Compound	Space group	Method	Volume [Å³ per atom]
In3AlAs4	Pm	DFT (PBEsol)	26.7